## Ti2MoAl (space group P4/mmm), (110) surface, 9.1 Å film
DFT (PBEsol) results
electron work function: 4.6 eV

## YScPd4Sn2(11-20) surface (space group R-3m, no. 166), 6.9 Å film
HSE06 hybrid DFT results
electron work function: 3.8 eV

## ZrPd2Au(1 0 0) surface (space group I4/mmm, no. 139), 8.1 Å film
HSE06 hybrid DFT results
electron work function: 4.1 eV

## ScRuPtSn (space group I-4m2), (100) surface, 8.6 Å film
DFT (PBEsol) results
electron work function: 4.0 eV